compound & system & method & remark & result \\
\hline
a-Si$_3$N$_4$ surface bearing 4.3 NH$_2$ groups and 4.3 NH groups per nm² & reaction N-H* + MoO2Cl2 → N-MoO2Cl* + HCl at a full inhibitor layer of pinacolborane (bound by HBpin + H* → BC6H12O2* + H2; 1.7 per nm²), 1.16 nm² cell, gas at 10 Pa & transition-state theory on HSE06-D3(BJ)//r2SCAN+rVV10 & not checked against measurements; an unconfirmed saddle; its edge-sharing tetrahedra may be unusually reactive; one patch of a glass that a learned potential made; the slab has a lower form; with estimated vibrations & activation energy of the reaction from the adsorbed state, from the local Arrhenius slope at 400 °C 1.40 eV; log10 of the surface reaction rate constant relative to the adsorbed state, k in s⁻¹, T = 400 °C 2.7; log10 of the reactive sticking probability at 400 °C -7.7 \\
bare (0001) face of ruthenium & reaction [C2H5O]* + Ru(tmm)(CO)3 → [C2H5O]Ru(tmm)(CO)2* + CO (Ru(tmm)(CO)3 = tricarbonyl(trimethylenemethane)ruthenium) at a full inhibitor layer of ethanol (bound by EtOH → C2H5O* + ½ H2; 5.7 per nm²), less one molecule per cell,, 1.57 nm² cell, gas at 10 Pa & transition-state theory on optB88-vdW//r2SCAN+rVV10 & not checked against measurements; from a constrained structure, not a true saddle; the top may be a constrained point on the way into the layer; with estimated vibrations & activation energy of the reaction from the adsorbed state, from the local Arrhenius slope at 250 °C 0.49 eV; log10 of the surface reaction rate constant relative to the adsorbed state, k in s⁻¹, T = 250 °C 7.4; base-10 logarithm of the reverse rate coefficient in s⁻¹ at 250 °C 4.5; log10 of the reactive sticking probability at 250 °C -6.2 \\
a-SiO$_2$ slab with 4.1 surface OH per nm² & reaction O-H* + AlEt3 → O-AlEt2* + C2H6 (AlEt3 = triethylaluminium) at a full inhibitor layer of (dimethylamino)trimethylsilane (bound by SiMe3(NMe2) + H* → SiC3H9* + C2H7N; 2.8 per nm²), 1.45 nm² cell, gas at 10 Pa & transition-state theory on r2SCAN+rVV10 & not checked against measurements; one patch of a glass that a learned potential made; the slab has a lower form; with estimated vibrations & activation energy of the reaction from the adsorbed state, from the local Arrhenius slope at 250 °C 1.56 eV; log10 A (s⁻¹), reaction from the adsorbed state, 250 °C 9.9; log10 of the surface reaction rate constant relative to the adsorbed state, k in s⁻¹, T = 250 °C -5.1; base-10 logarithm of the reverse rate coefficient in s⁻¹ at 250 °C -18.6; log10 of the reactive sticking probability at 250 °C -17.0 \\
Si$_{0.5}$Ge$_{0.5}$(100)-(2×1) with the dangling bond of each dimer atom saturated by one H & reaction Ge-H* + AsH3 → Ge-AsH2* + H2, 1.22 nm² cell, gas at 10 Pa & transition-state theory on rev-vdW-DF2//r2SCAN+rVV10 & this method missed its lab check on sticking probabilities; one random arrangement of the alloy; with estimated vibrations & activation energy of the reaction from the adsorbed state, from the local Arrhenius slope at 250 °C 1.60 eV; log10 of the surface reaction rate constant relative to the adsorbed state, k in s⁻¹, T = 250 °C -3.3; base-10 logarithm of the reverse rate coefficient in s⁻¹ at 250 °C -4.8; log10 of the reactive sticking probability at 250 °C -16.7 \\